Computed values

Calculations on the (010) surface of Y2Cu2Ga [C2/c] (8.1 Å film) with HSE yield an electronic density of states near the Fermi level (within about 0.2 eV) of 0.611 states/eV per atom.
With HSE, we obtain for the (001) facet of orthorhombic CaZnSn [Pnma] (7.9 Å thick layer) (remark: doubtful: it includes the strain energy of another functional's geometry) a surface formation energy of 0.83 J/m2.
Calculations on the (100) facet of tetragonal AgCu4Al2 [I4/mmm] (7.5 Å thick layer) with HSE yield a theoretical electronic band gap of 0.00 eV.
With MACE-MPA-0 (machine-learned potential), we obtain for V_Cu⁰ in cubic AuCu4In [F-43m] (24-atom cell, μi = μi(pure element)) an E_f of 0.59 eV.
With GGA-PBEsol, we obtain for Mg_Al (next to 8 Al and 4 Rh) in hexagonal Rh2Al5 [P63/mmc] (1 in every 20 substituted) an electronic density of states near the Fermi level (within about 0.4 eV) of 0.250 states/eV per atom.
With HISS, we obtain for the (101) facet of tetragonal cadmium monoxide [I4/m] (10.4 Å thick layer) an IP of 6.92 eV.
Calculations on orthorhombic TiCuB [Cmcm] with HSE yield an electronic density of states near the Fermi level (within about 0.2 eV) of 0.257 states/eV per atom.
With TM, we obtain for Pb substituting for As in Cu3AsS4 [I-42m] (1 in 4) (remark: doubtful: it includes the strain energy of another functional's geometry) a substitution energy E_sub of 0.02 eV.